| Compound | Symmetry | Case | Theory | Result |
|---|---|---|---|---|
| cubic Th₆IrCl₁₅ | Im-3m, no. 229 | Ir-193 Mossbauer data | r2SCAN+rVV10 | Ir Mössbauer isomer shift with respect to iridium metal 4.07 mm/s; quadrupolar splitting for Ir 0.00 mm/s |
| monoclinic Pd₅Pt₅In₂ | C2/m, no. 12 | - | DFT-r2SCAN | ε′(633 nm) -11; ε″(633 nm) 20 |